Calculated properties

HSE06-D3(BJ)//r²SCAN+rVV10 gives the reaction O-H* + SiH3(NEt2) → O-SiH3* + HNEt2 (first ligand exchange) on amorphous SiO2 surface bearing 4.1 OH groups per nm² (1.45 nm² supercell) (remark: r2SCAN+rVV10 missed its lab check on barriers; one patch of a glass that a learned potential made) an activation energy referenced to an intermediate of 0.23 eV, a transition-state energy relative to the separated reactants of -0.91 eV, a reverse activation barrier measured from the adsorbed final state of 0.39 eV and an energetic span δE, max(E_j − E_i) with state j after state i, desorption included of 0.62 eV.

transition-state theory on optB88-vdW//r²SCAN+rVV10 predicts that the reaction HfCp(NMe2)3 → Hf(C5H5)(NMe2)2* + NMe2* (HfCp(NMe2)3 = (cyclopentadienyl)tris(dimethylamido)hafnium) at a full inhibitor layer of bis(dimethylamino)dimethylsilane (bound by SiMe2(NMe2)2 → SiC4H12N* + C2H6N*; 1.3 per nm²) on clean W(110) (lateral cell area 1.48 nm², under 10 Pa of gas) (remark: not checked against measurements; an unconfirmed saddle; the inhibitors move aside, over an unknown barrier; the product can fall back, so it assumes a further step that takes 1 s; with estimated vibrations) has a base-10 logarithm of the per-site net rate in s⁻¹ at 150 °C, assuming no competing reactions of -32.3, a base-10 logarithm of the per-site net rate in s⁻¹ at 250 °C, assuming no competing reactions of -29.9 and a base-10 logarithm of the per-site net rate in s⁻¹ at 350 °C, assuming no competing reactions of -28.3.

DFT-r2SCAN gives an In atom (bonded to 6 O; 3.62 Å from the defect) at interstitial H (charge -1; as H on metal; nearest metals Ga at 1.7 Å, Zn at 1.8 Å, Ga at 2.5 Å, In at 2.9 Å and In at 3.2 Å) in amorphous InGaZnO4 (cooled at 3 K/ps) (remark: such values missed their lab check, which had only other elements; a learned potential made the glass; usually not the lowest form at this charge) a ¹¹⁵In quadrupole coupling C_Q (eQV_zz/h) of -230 MHz and an asymmetry parameter of the nuclear quadrupole interaction of 0.32.

DFT-PBEsol gives Sc on Ni's site in MnP-type NiSi (space group Pnma) (remark: not checked against measurements) a relaxation volume of 13.0 Å³, a slope of the defect formation energy versus biaxial strain in the (001) plane (tensile positive) of -122 meV/% and a formation energy change per unit tensile strain under [100] uniaxial stress of -39 meV/%.

r²SCAN+rVV10 predicts that gallium-doped tetragonal ZrO2 (space group P42/nmc) with Ga on 6.25% of its cation sites and compensating vacancies on 1.56% of its O sites (epitaxially strained to the (001) plane of the polar phase at 0% biaxial strain, in its own lowest-energy orientation, single Zr30Ga2O63 SQS) has a mean Bader charge on Ga atoms of 1.99 e, a mean Bader charge on Zr atoms of 2.69 e and a mean Bader charge on O atoms of -1.34 e.

ωB97M-V//ωB97X-D3(BJ) predicts that the gas-phase dissociation AlH(iPr)⁻ → Al(iPr) + H⁻ (remark: not checked against measurements) has an E_diss at 0 K of 2.21 eV.

r²SCAN+rVV10 predicts that the reaction Si(nPr)(OMe)3 → C6H15O3Si* + H* (by C-H scission; Si(nPr)(OMe)3 = trimethoxy(propyl)silane) on clean Ru(0001) (surface cell area 1.01 nm²) has a C–H separation at the saddle point for the bond that breaks of 1.50 angstrom and a lower bound for the imaginary normal-mode frequency of the first-order saddle point of 925 1/cm.

transition-state theory on rev-vdW-DF2//r²SCAN+rVV10 gives the reaction SiH3CH3(g) → SiH2CH3* + H* (dissociative adsorption) at two neighbouring atoms of a step's edge (bare Si and bare Si) on otherwise H-covered Si(001)-2×1 with unrebonded SB steps (4.73 nm² cell) (remark: r2SCAN+rVV10 missed its lab check on barriers; a spin crossing wasn't calculated) a log10 k_ads→TS (k in s⁻¹) at 800 °C of 11.7 and a log10 k_ads→TS (k in s⁻¹) at 1000 °C of 11.8.

r²SCAN with semicore states predicts that an In atom (bonded to 5 O at 2.09 to 2.22 Å) in amorphous In-Ga-Zn oxide (In:Ga:Zn = 4:1:1) (defect-free, quenched sample 2) (remark: such values missed their lab check, which had only other elements; a learned potential made the glass) has a ¹¹⁵In quadrupole coupling C_Q (eQV_zz/h) of 308 MHz.

DFT-HSE06 predicts that a C–Cl defect pair (C_O–Cl_O) in monoclinic gallium sesquioxide (most stable geometry for each charge state) (remark: not checked against measurements) has a charge-state +1 relaxation volume, Fermi level pinned to the valence band edge of 15.7 Å³, a relaxation volume of the defect with charge +1, electron chemical potential at the CBM of 23.1 Å³, a biaxial strain coefficient of the formation energy ((001) plane, tensile strain positive) in charge state +1, Fermi energy at the valence-band maximum of -368 meV/% and a first derivative of the defect formation energy with respect to tensile strain, [100] uniaxial stress, q = +1, Fermi level pinned at the top of the valence band of -108 meV/%.

r²SCAN + T-matrix and Boltzmann transport predicts that the Li interstitial in germanium (q = +1, no scattering by free electrons or holes) (remark: this method missed its lab check on dopants that give free carriers) has a k_L (300 K, defect conc. 1e17 cm⁻³) of 60.4 W/m·K, a k_L (300 K, defect conc. 1e18 cm⁻³) of 60.3 W/m·K, a lattice thermal conductivity at 300 K for a defect concentration of 1 × 10¹⁹ cm⁻³ of 59.5 W/m·K, a κ_latt(300 K) at a defect concentration of 1×10²⁰ cm⁻³ of 54.2 W/m·K and a lattice thermal conductivity (LTC) with 1 × 10^21 defects/cm^3 at T = 300 K of 38.9 W/m·K.

rev-vdW-DF2 predicts that adsorbed H2 on Mo(110) (cyclopentadienyl precoverage 1.7 nm⁻²) (supercell area of 1.75 nm²) (remark: this method missed its lab check on clean surfaces) has an adsorption energy (negative values indicate binding) of -0.38 eV.